Computed values

Crystal & Space group & Method & Electrons per atom (filled shells, Pd 4d) & Band centre from the valence band top (filled shells, Pd 4d) [eV] & Electrons per atom (filled shells, O 2p) & Band centre from the valence band top (filled shells, O 2p) [eV] \\
\hline
Sr7CaPd2O12 & R32 & r2SCAN & 7.9 & -3.69 & 5.2 & -1.87 \\